* ZnAlCrS4 in Imma, #74: PET-OMat-S (machine-learned potential) excess enthalpy over a mechanical mixture of I41/amd ZnCr2S4 and I41/amd ZnAl2S4 -1.397 meV/atom